DFT results

| Formula | Space group | System | Method | Result |
|---|---|---|---|---|
| BaHfN2 | P4/nmm | neutral Hf vacancy | r2SCAN meta-GGA | total magnetic moment difference (cell with one vacancy minus perfect cell) 2 Bohr magnetons |
| Sc$_{5}$Pt$_{4}$Ge$_{6}$ | Immm | - | r2SCAN meta-GGA | calculated E$_{g}$ 0.0 eV |